r2SCAN+rVV10 run on rock-salt EuSe (Fm-3m) finished: magnetic polarization J = 1.45 T, DOS spin polarization at E_F = 93 %; vs experiment: saturation magnetisation = 1.32 T
r²SCAN run on orthorhombic Sc5SeS4 (Immm, No. 71) finished: ρλ figure of merit along the worst transport axis = 11.1 ×10⁻¹⁶ Ω m²
r²SCAN run on orthorhombic palladium gold sulfide (Pd6Au5S) (Immm, No. 71) finished: average Pd Bader charge = 0.14 e, average Au Bader charge = -0.11 e, average S Bader charge = -0.29 e
r²SCAN run on TaNbW (Fmm2) finished: volume per atom = 17 Å3/atom